Computed values

interstitial Ni in amorphous Ta₃N₅, q = +2, EF = Eg/2 above the VBM, average of the lowest-energy sites of all cells by r²SCAN (remark: not checked against measurements; a learned potential made the glass) → E_sol vs. bulk Ni -0.71 eV, solution energy referenced to the isolated Ni atom -5.30 eV
amorphous gallium zinc oxide with an atomic Ga:Zn ratio of 1:2, O atom (neighbours Zn at 1.94 Å (which has 4 O), Ga at 1.95 Å (5 O), Zn at 2.00 Å (5 O), Zn at 2.06 Å (5 O)), pristine structure from quench run 3 by r²SCAN ΔSCF (remark: not checked against measurements; a learned potential made the glass) → O 1s core-level binding energy shift relative to the O average in the defect-free film -0.52 eV
the reaction Rh(acac)3* → Rh(CH3C(O)CC(CH3)O)(acac)2* + H* on Al/Rh-terminated RhAl(110), acac: acetylacetonate by optB88-vdW//rev-vdW-DF2 (remark: the same calculation in rev-vdW-DF2 missed its lab check; the barrier may be far too high, as the path may not begin at the reactant's lowest pose) → activation energy from the adsorbed reactant 1.27 eV, apparent activation barrier, referenced to the gas-phase reactant -0.34 eV
cubic Ir (Fm3̄m), defect pair of copper and off-center oxygen, each replacing one iridium atom,, supercell size: 108 sites by PBEsol on rescaled r²SCAN geometries (remark: not checked against measurements; may include binding to the vacancy beside O; only an order of magnitude, with no vibrational entropy) → log10 of the equilibrium association constant K = [XY]/([X][Y]) in dilute solution at 100 °C (pair and free-solute concentrations per host atom) 3.5, log10 of the equilibrium association constant K = [XY]/([X][Y]) in dilute solution at 400 °C (pair and free-solute concentrations per host atom) 2.3
a single Pd adatom on Rh(110) by PBEsol (remark: the same calculation in r2SCAN+rVV10 missed its lab check on metal adatoms) → adatom binding energy relative to the free atom (negative = bound) -4.506 eV
amorphous gallium zinc oxide with an atomic Ga:Zn ratio of 2:1, O atom (bonded to 2 Ga and 1 Zn at 1.83 to 1.94 Å) (the lower in coupling of 2 such), pristine structure from quench run 3 by r²SCAN with semicore states (remark: such values missed their lab check; a learned potential made the glass) → ¹⁷O quadrupolar coupling constant C_Q 5.30 MHz
α-cristobalite SiO₂(101) surface with 4.9 single silanol groups per nm², band of the symmetric C-H stretch of CH3 bonded to O (2 modes per cell) at the reacting site after the step O-Hf(OMe)3* → O-HfH(OMe)2* + H2C=O (earlier: Hf(OMe)4 monomer binds at O-H and loses OMe as MeOH), simulation cell of 1.6 nm² by rev-vdW-DF2 (remark: such values missed their lab check in r2SCAN+rVV10; the product may have lower forms) → harmonic vibrational frequency (intensity-weighted average) 2914 1/cm
the Σ59 (553)[1-10] symmetric tilt grain boundary in fcc Cu, pulled along its normal at 0 K with the lateral lattice held, 50-site bicrystal 2.5 Å across at its narrowest with boundaries 12 Å apart, 450 eV cutoff, strain counted from the clean bicrystal's length, tension positive by r²SCAN → normal stress at 0% strain 0.1 GPa, normal stress at 3% strain 5.9 GPa, normal stress at 6% strain 9.7 GPa
C-type Y₂O₃, nickel replacing yttrium (Ni_Y), charge 0, spin 1/2, on the Y site with 6 O at a mean 2.28 Å, about Ci symmetry, nucleus: Y with 6 O at 2.20 to 2.35 Å, 4.0 Å from the atom with the most spin, mean of 2 alike by HSE06 (remark: hardly checked against measurements for such a metal; the isotropic part lacks core polarization) → smallest-magnitude principal value of the ⁸⁹Y hyperfine tensor -0.64 MHz, intermediate-magnitude principal value of the ⁸⁹Y hyperfine tensor -0.75 MHz, yttrium-89 principal hyperfine coupling of greatest magnitude -1.46 MHz
amorphous Ga-Zn oxide (Ga:Zn = 1:5), O atom (bonded to 1 Ga and 3 Zn at 1.90 to 2.03 Å), defect-free, quenched sample 6 by LAK on r²SCAN geometries (remark: such values missed their lab check; a learned potential made the glass) → ¹⁷O quadrupolar coupling constant C_Q 1.85 MHz
Al (Fm-3m), S on Al's site at the 1/2⟨110⟩ 60° dislocation, Burgers vector 1/2⟨110⟩, line along ⟨110⟩, glide plane (111), one defect per 8.5 Å of line by RPBE on PBEsol geometries (remark: the same calculation in r2SCAN missed its lab check) → defect–dislocation interaction energy, with attraction counted as positive 0.71 eV
amorphous gallium zinc oxide with an atomic Ga:Zn ratio of 5:1, Ga atom (with a share of the trapped electrons; neighbours O at 1.91, 1.91 and 1.92 Å; nearest metal Zn at 2.48 Å; 1.78 Å from the defect) at an O vacancy holding one H (charge -1; as H on metal; the missing O was bonded to 2 Ga and 2 Zn; nearest metals Zn at 1.6 Å, Ga at 1.8 Å, Ga at 2.1 Å, Zn at 2.2 Å and Ga at 3.2 Å) by HSE06 ΔSCF on r²SCAN geometries (remark: not checked against measurements; a learned potential made the glass; metals trap two of the electrons; without the cell's charged background, about 0.2 eV higher per unit of positive charge) → Ga 2p core-level binding energy shift relative to the Ga average in the defect-free film -1.00 eV
amorphous gallium zinc oxide with an atomic Ga:Zn ratio of 1:1, O atom (bonded to 4 Zn at 1.94 to 2.06 Å), pristine structure from quench run 8 by r²SCAN with semicore states (remark: such values missed their lab check; a learned potential made the glass) → ¹⁷O quadrupolar coupling constant C_Q 2.14 MHz
glassy HfAl₂O₅, reaction Al-O + H2 → Al-H + H-O of one molecule with one Al-O bond, for the bond with the lowest-lying transition state identified by rev-vdW-DF2 on r²SCAN+rVV10 geometries (remark: barely checked against measurements; a learned potential made the glass; probably about 0.2 eV too low, to judge by coupled cluster on molecules; the search is unsure in glasses with a metal) → ETS − E(lowest state of the molecule beside the bond) 0.28 eV
a-In–Ga–Zn–O with cation ratio In:Ga:Zn = 2:1:3, O atom (bonded to 1 In, 1 Ga and 1 Zn; 3.80 Å from the defect) at an O vacancy with one H 2.6 Å away (charge -1; as H on metal; the missing O was bonded to 3 In and 1 Zn; the metals nearest to the vacant site are In at 1.8 Å, Zn at 2.3 Å, In at 2.3 Å, In at 2.6 Å and Zn at 2.8 Å) by LAK on r²SCAN geometries (remark: such values missed their lab check; a learned potential made the glass; it may ionize in a larger cell; metals trap two of the electrons, and in HSE06 such forms are almost never as stable as charge +1) → ¹⁷O quadrupolar coupling constant C_Q -5.31 MHz
bare TiN(100), ordered monolayer of the phosphonic acid C12H24F3O3P (R-PO(OH)2 → RPO3H* + ½ H2, R = 12,12,12-trifluorododecyl) by BEEF-vdW on rev-vdW-DF2 geometries (remark: this kind of calculation missed its lab check) → energetically most favorable coverage on a per-molecule basis (out of 3.2, 3.74 and 4.48) 3.20 molecules/nm²
2H-phase MoSe₂ (P63/mmc) with 1% P-for-Se substitution (dopant concentration 3.2×10²⁰ cm⁻³), periodically doped bulk layered solid, neutral dopants, cell held at the pristine r2SCAN+rVV10 size and shape, no spin-orbit interaction by r²SCAN on r²SCAN+rVV10 geometries (remark: not checked against measurements) → EV(doped) − EV(undoped) with the host cores aligned 0.062 eV, Bloch spectral weight of the VB edge 91 %, projection of the VBM state onto P 3.4 %, ΔE_CBM (doped minus undoped, host cores aligned) 0.015 eV, retained spectral weight at the conduction band minimum (CBM) 99 %, proportion of the CBM wavefunction residing on P 0.1 %
C at the Σ5 (310)[001] symmetric tilt grain boundary in bcc Ta, one solute atom per 1.04 nm² by PBEsol (remark: only its sign in r2SCAN was checked against measurements; the cut leaves faces that lie above the crystal's plain ones) → solute-induced change in the work of separation per solute atom in the Rice-Wang model, lowest-energy site on either fracture surface (negative = embrittling) 0.39 eV
cristobalite-like GeSe₂ (I4̄2d), bismuth replacing selenium (Bi_Se) by HSE06 (remark: not checked against measurements) → lowest stable net charge -1 e
non-defective Al–Sn bond near the interface of amorphous Al₂O₃ on the SnO(001) surface, 0.7 Å into the SnO from interface 1, total charge 0, reaction: Al-Sn + HF → Al-F + H-Sn by r²SCAN+rVV10 + harmonic transition-state theory (remark: one path at one site in one model; may include a change elsewhere in the stack; more than one step, with one saddle converged; only H's modes are counted, with one too many at the saddle; no tunnelling; not checked against measurements) → deuterium kinetic isotope effect (kH/kD) on the forward rate constant at 125 °C 2.5, deuterium kinetic isotope effect (kH/kD) on the forward rate constant at 400 °C 1.6
monoclinic ZrO₂, indium replacing zirconium (In_Zr), charge +1, spin 1, about C1 symmetry, nucleus: O with 1 In at 2.08 Å and 2 Zr at 2.08 to 2.12 Å, 2.78 Å from the atom with the most spin by r²SCAN on HSE06 geometries (remark: a lower, rearranged state exists) → oxygen-17 quadrupole coupling constant (QCC) -2.33 MHz, net spin within the atom's Voronoi cell 0.091 electrons
diamond-cubic Ge (Fd3̄m), defect pair of a vacancy and a fluorine interstitial defect (V_Ge–Fᵢ), at the measured lattice, charge 0, spin 1/2, about Cs symmetry, nucleus: Ge with 4 Ge at 2.45 Å, 6.15 Å from the atom with the most spin by HSE06 (remark: sensitive to the k-mesh; the isotropic part lacks core polarization) → isotropic ⁷³Ge hyperfine constant -9.68 MHz, anisotropic ⁷³Ge hyperfine coupling constant b (A∥ = a + 2b) -1.28 MHz
Sn substituting for Cu at the (112)[1-10] symmetric tilt grain boundary in θ-CuAl2, substituting on the most open Cu site, one solute atom per 0.83 nm² by r²SCAN (remark: not checked against measurements) → segregation energy E_seg (zero: solute substituting in bulk CuAl₂, negative: bound) -0.38 eV
rhombohedral Al₂O₃ (R3̄c), cleavage along the (101̄4) plane, corundum-type structure, a cut that shares one atomic plane's atoms between the two sides, with O outermost on both sides by PBEsol on rescaled r²SCAN geometries (remark: not checked against measurements) → work of cleavage into two relaxed (1×1) surfaces 4.49 J/m²
an N vacancy near the interface of SiO2 on the polar faces of Al0.25Ga0.75N, 5.9 Å into the Al0.25Ga0.75N from interface 2, the N face, (000-1), of Al0.25Ga0.75N against SiO2, at a site bonded to 2 Al + 2 Ga by r²SCAN (remark: one site in one model; not converged with the cell's size; an unsure charge correction; the same calculation in HSE06 missed its lab check) → effective correlation energy U (negative for negative-U behavior), charge state +2 -0.02 eV, effective correlation energy U (negative for negative-U behavior), charge state +1 2.10 eV
m-HfO₂(1̄11) surface, modified from bare by replacing O with 2 F (10.7 nm⁻²), recoil ejection of HfF2 from the surface, outward normal recoil of the entire HfF₂ group, E = 10.88 eV (4 Hf-F bonds to the substrate, Hf depth 1.63 Å from the topmost atom), 1.31 nm² lateral cell, 0 K, 1 trajectory, ejected fragment = kicked atoms + ligands carried along − any that split off by r²SCAN molecular dynamics (remark: may be off, as the trajectory didn't conserve energy well) → fragment rise at 179.97 fs 3.53 angstrom
C (Fd-3m), B on C's site next to Mg on C's site, charge 0, spin 1/2, about Cs symmetry, nucleus: B with 3 C at 1.52 Å and 1 Mg at 1.88 Å, part of the defect, 3.24 Å from the atom with the most spin by r²SCAN on HSE06 geometries → ¹¹B quadrupolar coupling constant CQ 4.90 MHz, net spin within the atom's Voronoi cell -0.002 electrons
Mg- and Mo-codoped o-HfO₂ (Pca2₁), Mg at 3.12% and Mo at 3.12% of the cation sublattice, zero stress, one Hf₃₀MgMoO₆₄ special quasirandom structure (SQS) by r²SCAN+rVV10 → mean static dielectric constant at fixed strain 22.2, static dielectric constant for E ∥ a (long axis), clamped cell 19.7, ε22(0), electronic plus ionic, at fixed strain 23.7, clamped static relative permittivity along the polar axis c 23.2
antipolar orthorhombic (Pbca) HfO2 with La on 3.12% of the cation sites and H on 1.56% of the anion sites, stress-free, one quasi-random Hf31LaO63H cell by LDA (remark: not checked against measurements) → relative energy (polar Pca2_1 phase = 0) -15.3 meV per formula unit
O diffusion in bulk bcc Nb by PBEsol (remark: the same calculation in r2SCAN missed its lab check) → migration barrier of interstitial O 1.08 eV
copper on Ni sites in the NiAl(110) / Si-terminated 3C-SiC(111) coincidence interface, most stable site, solute coverage 1 atom per 1.16 nm², 10:14 coincidence cell, 10.9° rotation, SiC strained 1.4% and -0.6% by r²SCAN (remark: an idealized interface, with no sites tried inside the SiC) → shortest Cu-Al distance from the solute 2.49 angstrom, shortest Cu-Si distance from the solute 2.65 angstrom, shortest Cu-Ni distance from the solute 2.75 angstrom, shortest Cu-C distance from the solute 3.13 angstrom, Bader charge on the Cu solute atom -0.84 e, Hirshfeld-projected local moment on the Cu impurity atom 0.00 Bohr magnetons
wurtzite GaN (P6₃mc), defect pair of iron replacing gallium and phosphorus replacing nitrogen (Fe_Ga–P_N), charge 0, spin 5/2, about C3v symmetry, nucleus: Ga with 4 N at 1.96 to 1.97 Å, 5.54 Å from the atom with the most spin by r²SCAN on HSE06 geometries (remark: the isotropic part lacks core polarization; in a test radical the isotropic part was over 25% off the all-electron value) → ⁶⁹Ga isotropic hyperfine coupling -2.89 MHz, ⁶⁹Ga anisotropic hyperfine parameter b (A∥ = a + 2b) 0.14 MHz